Simulation summary

Calculations on a V_O filled by one H in amorphous In-Al-O, In:Al = 2:1 (mean across sites) with HISS (remark: a learned potential made the glass; not checked against measurements) yield a lowest single-hop barrier (charge +1, from H on metal to a hydroxyl) of 1.31 eV. Calculations on interstitial H in amorphous In-Y-O with an In/Y atomic ratio of 5/1 (mean across sites) with HISS (remark: a learned potential made the glass; not checked against measurements; only 4 of 12 sites gave a value; a larger cell would probably lower r2SCAN's barrier at some sites) yield a lowest single-hop barrier (charge -1, from H on metal to a hydroxyl) of 1.23 eV.